{"formula": "B-Ta2O5", "sg": "C2/c", "case": "W on Ta's site", "xc": "hybrid DFT (HSE06)", "remark": "a charge may not be stable", "lowest stable charge [e]": -3}
{"formula": "gaseous SnF2(OH)", "case": "name: difluoro(hydroxo)tin", "xc": "ωB97M-V//ωB97X-D3(BJ)", "change in the cation's energy on relaxing from the neutral's geometry [eV]": -1.06, "change in the anion's energy on relaxing from the neutral's geometry [eV]": -0.71}
{"formula": "cubic AuAl₂", "sg": "Fm-3m, cubic", "case": "C1 (fluorite) structure, fully relaxed tensile deformation in the [111] direction", "xc": "DFT (r2SCAN)", "true tensile stress (at 15% tensile strain) [GPa]": 15.7, "true tensile stress (at 17.5% tensile strain) [GPa]": 16.9, "true tensile stress (at 20% tensile strain) [GPa]": 17.6, "true tensile stress (at 22.5% tensile strain) [GPa]": 17.8, "true tensile stress (at 25% tensile strain) [GPa]": 17.5, "true tensile stress (at 27.5% tensile strain) [GPa]": 16.4}
{"formula": "Si3Ge (P-4m2) with B on 6.25% of the Ge sites (7.5×10²⁰ cm⁻³)", "case": "ordered alloy, periodic array of neutral dopants, at the undoped r2SCAN lattice, no spin-orbit coupling", "xc": "HSE06 on r2SCAN geometries", "remark": "not checked against measurements", "shift of the valence band edge on doping (aligned at the host's cores) [eV]": 0.105, "spectral weight kept by the valence band edge [%]": 99, "share of the valence band edge on B [%]": 2.0, "shift of the conduction band edge on doping (aligned at the host's cores) [eV]": 0.077, "spectral weight kept by the conduction band edge [%]": 95, "share of the conduction band edge on B [%]": 0.6}
{"formula": "gas-phase reaction AgCl(NMe3) → AgCl + NMe3", "xc": "ωB97M(2)//PBE0-D3(BJ)", "remark": "not checked against measurements", "bond dissociation enthalpy at 298 K [kJ/mol]": 139.2}
{"formula": "the reaction CHCHO* → C2H2* + O* on Ir(111)", "xc": "rev-vdW-DF2", "remark": "this method missed its lab check", "activation barrier from the adsorbed reactant [eV]": 1.37}
{"formula": "Si₀.₅Ge₀.₅(100)-2×1 capped with one H per dimer atom", "case": "etch step (*Ge)2SiF2 + HF(g) + H2O(g) → (*Ge)SiF3 + *GeH + H2O(g) (HF breaking the Si-Ge back bond, with H2O as the proton's relay; once the site has reacted with 1 HF), site with one Si atom initially bonded to two F (1.60, 1.60 Å) and two Ge (2.37, 2.37 Å), 1.22 nm² surface cell", "xc": "r2SCAN+rVV10", "remark": "not checked against measurements; one random arrangement of the alloy", "co-adsorption energy of both molecules before reaction (negative if bound) [eV]": -0.86, "reaction energy (from the separated reactants to the separated products) [eV]": -1.16, "reaction energy (from the separated reactants to the adsorbed products, before desorption) [eV]": -1.30, "desorption energy of the gaseous product [eV]": 0.15}
{"formula": "Lu-substituted wurtzite Al₀.₈₃Sc₀.₁₇N (16.7% cation-site substitution)", "case": "zero pressure, single Al₃₂Sc₈Lu₈N₄₈ SQS realization, uniform (no nucleation or domain walls) switching through the layered hexagonal structure", "xc": "DFT (LDA)", "remark": "not checked against measurements", "switching barrier [meV per formula unit]": 84.4, "energy of the reversed state relative to the start, with the dopants left in place [meV per formula unit]": -6.4, "spontaneous polarization (half the charge switched along c) [μC/cm²]": 109.1}
{"formula": "bare TiN(100)", "case": "ordered monolayer of the amine C6H7N (R-NH2 → RNH2*, R = phenyl), 4.48 molecules per nm², 2 per cell", "xc": "rev-vdW-DF2", "remark": "this kind of calculation missed its lab check; such tilts were far too large", "mean tilt of the tails from the surface normal [degrees]": 33.5}
{"formula": "clean Ru(0001)", "case": "Cl atom (bonded to 3 Ru of the surface) of the adsorbed product of the step MoO2Cl2 → MoO2Cl* + Cl*, surface coverage 0.99 nm⁻²", "xc": "RPBE ΔSCF on r2SCAN+rVV10 geometries", "remark": "not checked against measurements; the product may have lower forms", "core-level Cl 2p3/2 binding-energy shift (relative to Cl bonded to Mo in gaseous MoO2Cl2, after adding the adsorbate-free surface's work function) [eV]": -2.70}
{"formula": "amorphous Al₂O₃ with 7.2×10¹⁴ OH/cm²", "case": "reaction [C4H10N]* + MoO2Cl2 → Cl* + [C4H10N]MoO2Cl* at a full inhibitor layer of butylamine (bound by BuNH2 + OH* → C4H10N* + H2O; 3.6 per nm²), less one molecule per cell,, lateral cell area: 1.11 nm²", "xc": "rev-vdW-DF2//r2SCAN+rVV10", "remark": "not checked against measurements; an unconfirmed saddle; one patch of a glass that a learned potential made; other bonds change too; the slab has a lower form", "transition-state energy (relative to the separated reactants) [eV]": 0.14, "activation barrier (from the adsorbed state) [eV]": 1.20}
{"formula": "the gas-phase reaction ZnCl(OiPr) → ZnCl(OH) + propene", "xc": "r2SCAN-D4//PBE0-D3(BJ)", "remark": "not checked against measurements", "activation enthalpy at 298 K (one step) [kJ/mol]": 227.3}
{"formula": "isolated neutral I–Lu atom pair", "case": "lowest potential curve found, separated-atom asymptote set to zero", "xc": "scalar-relativistic ωB97M-V", "remark": "not checked against measurements", "interaction energy (0.4 Å apart) [eV]": 8217.1, "interaction energy (0.45 Å apart) [eV]": 5647.5, "interaction energy (0.5 Å apart) [eV]": 4007.2, "interaction energy (0.6 Å apart) [eV]": 2173.1, "interaction energy (0.7 Å apart) [eV]": 1240.3, "interaction energy (0.8 Å apart) [eV]": 732.3}
{"formula": "BN(CH₃)₂/W(110) adsorption system", "xc": "RPBE//rev-vdW-DF2", "remark": "the same calculation in rev-vdW-DF2 missed its lab check", "formation energy (against BH3(g), NH3(g), CH4(g) and H2(g)) [eV]": 0.15}
{"formula": "monoclinic HfZrO₄", "sg": "Pc, monoclinic", "case": "Ga_{Hf} defect, polar orthorhombic phase, Hf and Zr in alternate (001) planes, charge +1, spin 1, about C1 symmetry, nucleus: Hf with 7 O at 2.02 to 2.23 Å, 3.76 Å from the atom with the most spin", "xc": "PBEsol on HSE06 geometries", "remark": "a lower, rearranged state exists; the isotropic part lacks core polarization", "isotropic ¹⁷⁷Hf hyperfine coupling a [MHz]": -10.2, "axial ¹⁷⁷Hf hyperfine coupling b (A∥ = a + 2b) [MHz]": -0.20}
{"formula": "isolated neutral Se–Ta atom pair", "case": "lowest potential curve found, separated-atom asymptote set to zero", "xc": "scalar-relativistic LDA", "remark": "not checked against measurements; lacks spin-orbit coupling, which matters here", "interaction energy (1.6 Å apart) [eV]": 7.366, "interaction energy (1.8 Å apart) [eV]": -1.935, "interaction energy (2 Å apart) [eV]": -5.489}
{"formula": "TiSi", "sg": "Pnma", "case": "slip by [001] on (010), between atomic planes 1.82 Å apart, axes b < c < a", "xc": "PBEsol on r2SCAN geometries", "remark": "not checked against measurements", "unstable stacking fault energy (relaxed only along the normal) [mJ/m²]": 2265}
{"formula": "amorphous Si₃N₄ with 4.3 NH₂ and 4.3 NH per 100 Å² of surface", "case": "reaction [CHO2]* + HfCl4 → Cl* + [CHO2]HfCl3 at a full inhibitor layer of HCOOH (bound by HCOOH + NH2* → CHO2* + NH3; 4.3 per nm²), lateral cell area: 1.16 nm²", "xc": "optB88-vdW//r2SCAN+rVV10", "remark": "not checked against measurements; its edge-sharing tetrahedra may be unusually reactive; one patch of a glass that a learned potential made; the slab has a lower form", "transition-state energy (relative to the separated reactants) [eV]": 0.43, "activation barrier (from the adsorbed state) [eV]": 2.00, "reaction energy (from the separated reactants to the adsorbed products) [eV]": -0.80, "reaction energy (from the separated reactants to the separated products) [eV]": 0.24}
{"formula": "clean Mo(110)", "case": "C atom (in C10H14CuO4; bonded to O and 2 C, and to 2 Mo of the surface) of the adsorbed product of the step Cu(acac)2 → Cu(acac)* + acac*, surface coverage 0.89 nm⁻²", "xc": "r2SCAN on r2SCAN+rVV10 geometries", "remark": "the product may have lower forms", "Bader charge of C (ground state) [e]": 0.18, "Bader charge of C (with the core hole, counting its charge) [e]": -0.60, "adsorbate's gain of Bader electrons with the core hole (which overstates the charge transfer)": 0.80}
{"formula": "quartz (SiO₂)", "sg": "P3₂21, trigonal", "case": "Cu_{Si} defect, q = 0, S = 3/2, approximately C2 symmetry", "xc": "DD-PBE0 on HSE06 geometries", "net spin on all the Cu atoms [electrons]": 1.21, "net spin on all the O atoms [electrons]": 1.77, "net spin on all the Si atoms [electrons]": 0.02}
{"formula": "CH₃OH(a) → CH₃O(a) + H(a) on the Si-terminated (111) face of CoSi₂", "xc": "harmonic transition-state theory on RPBE//rev-vdW-DF2", "log10 of the forward rate constant in s⁻¹ (200 °C)": 9.7, "log10 of the forward rate constant in s⁻¹ (300 °C)": 10.2, "log10 of the forward rate constant in s⁻¹ (400 °C)": 10.6, "log10 of the backward rate constant in s⁻¹ (300 °C, per site at unit coverages)": 4.2, "log10 of the reaction probability per collision from the gas (300 °C)": -5.9}
{"formula": "amorphous In-Ga-Zn oxide (In:Ga:Zn = 2:1:2)", "case": "O atom (bonded to 1 In and 2 Zn; 3.73 Å from the defect) at an O vacancy holding one H (charge -1; as H on metal; the missing O was bonded to 1 In, 1 Ga and 1 Zn; nearest metals Ga at 1.8 Å, Zn at 2.0 Å, In at 2.5 Å, Zn at 3.0 Å and Zn at 3.3 Å)", "xc": "DFT (r2SCAN)", "remark": "such values missed their lab check; a learned potential made the glass; it may ionize in a larger cell; metals trap two of the electrons, and in HSE06 such forms are almost never as stable as charge +1; includes a lasting rearrangement of the glass", "quadrupole coupling C_Q of ¹⁷O [MHz]": 4.24, "field-gradient asymmetry η": 0.66}
{"formula": "clean AlN(11-20) surface", "case": "reaction SiH4(g) → SiH3* + H* (dissociative adsorption; SiH3 goes to the N atom and H to the Al atom) at two bonded surface atoms (bare Al and bare N), 1.07 nm² slab cell", "xc": "transition-state theory on ωB97M-V//r2SCAN+rVV10", "remark": "r2SCAN+rVV10 missed its lab check on barriers", "log10 of the rate of crossing the barrier in s⁻¹ (from the gas at 1 Torr, per free site, 1100 °C)": 4.2, "log10 of the rate of crossing the barrier in s⁻¹ (from the gas at 1 Torr, per free site, 1350 °C)": 3.9, "log10 of the rate of crossing the barrier in s⁻¹ (from the gas at 1 Torr, per free site, 1600 °C)": 3.8, "log10 of the rate constant of crossing the barrier in s⁻¹ (from the adsorbed state, 1100 °C)": 12.5, "log10 of the rate constant of crossing the barrier in s⁻¹ (from the adsorbed state, 1350 °C)": 12.5, "log10 of the rate constant of crossing the barrier in s⁻¹ (from the adsorbed state, 1600 °C)": 12.5}
{"formula": "one In atom on suspended single-layer 1H-TaS₂ containing one Ta vacancy", "xc": "r2SCAN+rVV10 on rev-vdW-DF2 geometries", "remark": "not checked against measurements; a trap on the path costs more to leave; the highest hop lies on one face, not in the crossing; noisy, as this method makes the sheet falsely magnetic", "barrier to pass through the sheet from where it lands [eV]": 0.13}
{"formula": "O2 on S's site in free-standing monolayer 1T-ZrS2", "xc": "r2SCAN+rVV10", "remark": "the carrier is lower when delocalised; the same atoms are lower as another defect; one charge is never the lowest in HSE06 (negative U); such values missed their lab check", "transition level above valence band (+2/+1) [eV]": -0.08, "transition level below conduction band (+2/+1) [eV]": 1.61, "transition level relative to the vacuum level (+2/+1) [eV]": -6.88, "transition level above valence band (+1/0) [eV]": -0.47, "transition level below conduction band (+1/0) [eV]": 2.01, "transition level relative to the vacuum level (+1/0) [eV]": -7.27}
{"formula": "OH-covered wurtzite ZnO(0001) with 5.6 bridging OH groups per nm²", "case": "reaction O-ZnEt* + H2O → O-Zn(OH)* + C2H6 (co-reactant's ligand exchange; following O-H* + ZnEt2 → O-ZnEt* + C2H6; the grafted Zn is bonded to one O and one OH of the surface), 1.08 nm² slab cell", "xc": "transition-state theory on RPBE//r2SCAN+rVV10", "remark": "r2SCAN+rVV10 missed its lab check on barriers; the barrier may be largely the molecule's release from another site; the polar slab has an unscreened field", "log10 of the rate constant of crossing the barrier in s⁻¹ (from the adsorbed state, 400 °C)": 3.7}
{"formula": "gaseous Zn(OtBu)", "case": "name: (tert-butoxo)zinc", "xc": "ωB97X-D3(BJ)", "Hirshfeld charge on the Zn atom [e]": 0.33, "Hirshfeld charge on the tert-butoxo ligand [e]": -0.33, "Hirshfeld spin population on the Zn atom": 0.85, "Hirshfeld spin population on the tert-butoxo ligand": 0.15}
{"formula": "dissociation of cyclo[CCHCHCHCHCH]* into cyclo[CCCHCHCHCH]* and H* on the Si-terminated (112) surface of tetragonal WSi₂", "xc": "harmonic transition-state theory on rev-vdW-DF2", "remark": "this method missed its lab check on barriers", "log10 of the forward rate constant in s⁻¹ (200 °C)": -3.0, "log10 of the forward rate constant in s⁻¹ (300 °C)": -0.3, "log10 of the forward rate constant in s⁻¹ (400 °C)": 1.6, "log10 of the backward rate constant in s⁻¹ (300 °C, per site at unit coverages)": 1.0}
{"formula": "aqueous cleavage of the Si-O bond of Si(OH)3-OSO2OH (a cluster model of SiO2 in sulfuric acid) by water (helped by H3PO4)", "case": "3 extra explicit H2O, [etchant] = 1 M, associative pathway", "xc": "PBE0-D3(BJ)/SMD//B3LYP-D4", "remark": "this method missed its lab check", "Gibbs energy of the reactant complex relative to the separated reactants (25 °C) [kJ/mol]": -41.0, "Gibbs energy of the first transition state relative to the separated reactants (Si-O forms, 25 °C) [kJ/mol]": 5.1, "Gibbs energy of the intermediate relative to the separated reactants (adduct, 25 °C) [kJ/mol]": -13.3, "Gibbs energy of the second transition state relative to the separated reactants (Si-O breaks and H transfer, 25 °C) [kJ/mol]": -12.4, "Gibbs energy of the product complex relative to the separated reactants (25 °C) [kJ/mol]": -47.0}
{"formula": "monoclinic WO₃", "sg": "P2₁/c, monoclinic", "case": "Gd_{W} defect, under the most favourable growth conditions for the dopant, Δμ_Gd = -8.69 eV and Δμ_W = -5.96 eV relative to the elemental phases", "xc": "r2SCAN with HSE06 band edges", "remark": "the guest's 4f shell is frozen; not checked against measurements", "formation energy with Fermi level at valence band top (charge -3) [eV]": 10.05, "formation energy with Fermi level in mid gap [eV]": 5.39}
{"formula": "amorphous InGaZnO₄ (a-InGaZnO₄)", "case": "O atom (bonded to 1 In, 1 Ga and 1 Zn; 3.91 Å from the defect) at interstitial H (charge -1; as H on metal; nearest metals In at 1.9 Å, Zn at 2.1 Å, Ga at 2.1 Å, Zn at 2.3 Å and In at 3.1 Å)", "xc": "HSE06 on r2SCAN geometries", "remark": "such values missed their lab check; a learned potential made the glass; usually not the lowest form at this charge", "quadrupole coupling C_Q of ¹⁷O [MHz]": 5.95}
{"formula": "clean Cu(111)", "case": "surface Cu atom (bonded to 9 Cu, and to O of the adsorbate; 0.1 Å above the adsorbate-free surface's top heavy atom) beside intact adsorbed BuOH, surface coverage 1.14 nm⁻²", "xc": "PBEsol ΔSCF on r2SCAN+rVV10 geometries", "remark": "its lab check passed, but had no case like this", "core-level Cu 2p3/2 binding energy (from the Fermi level, calibrated to one measured line) [eV]": 932.44, "core-level Cu 2p3/2 binding-energy shift (relative to the substrate's own line) [eV]": -0.37}